{"formula": "gaseous Rh(acac)(C4H6)⁺", "case": "cation of: (acetylacetonato)(butadiene)rhodium", "xc": "ωB97M-V//ωB97X-D3(BJ)", "ground state multiplicity M": 2}